Simulation summary

formula & space group & functional & remark & highest optical phonon frequency at Γ [cm^-1] \\
\hline
Ba2Ag5LaSe5S & Cm & PBEsol & without LO-TO splitting & 230 \\
Pt3Au2Cu & P-3m1 & r2SCAN & without LO-TO splitting & 240 \\